First-principles data

ordered ZnGa2.5Al2.5 in C2/m; r2SCAN meta-GGA; mean Bader effective charge QB of Zn: -0.62 e; mean Bader effective charge QB of Ga: -0.52 e; mean Bader effective charge QB of Al: 0.77 e
KBCF6 in P2_1/c; r2SCAN meta-GGA; elastic tensor component C11: 31.2 GPa; elastic tensor component C12: 8.7 GPa; elastic tensor component C13: 13.8 GPa; elastic tensor component C22: 38.3 GPa; elastic tensor component C23: 9.3 GPa; elastic tensor component C33: 36.4 GPa